First-principles data

- Cr(110) on TiO2(110) (brookite structure): r2SCAN+rVV10 (remark: this method failed a lab check: a work of adhesion's change between two substrates) work of separation 1.98 J/m², work of adhesion (at most twice the metal's surface energy) 1.98 J/m², contact angle 112 degrees
- P41212 Ti5Si4(001) on Fm-3m KBr(100): r2SCAN+rVV10 shortest distance across 2.62 Å, interface dipole 1.56 eV
- Ca₄PbTi₃O₁₂ (P1̄): r2SCAN shear modulus 94 GPa, Young's modulus 238 GPa
- NaCl-type InTe(110)/t-ZrO₂(100) stack: r2SCAN+rVV10 shortest distance across 2.30 Å, interface dipole 1.35 eV